DFT results

Formula  Functional  Shortest bond from adsorbate Rh to surface Rh [Å]  Smallest bond length between C of the adsorbate and Rh of the surface [Å]  Smallest bond length between H of the adsorbate and Rh of the surface [Å]  Length of the C–C bond in the adsorbed state [Å]  Maximum Rh–C bond distance in the adsorbate [Å]  Adsorbate C–O bond length [Å]
Rh(CH$_2$CHCH$_2$)(CO)$_2$* on Rh(211)  rev-vdW-DF2  2.64  2.00  2.01  1.44  2.14  1.18